[HSE12s] Fe2Ni5 (space group C2/c), (100) surface, 10.9 Å film (remark: doubtful: it includes the strain energy of another functional's geometry): surface energy = 1.64 J/m2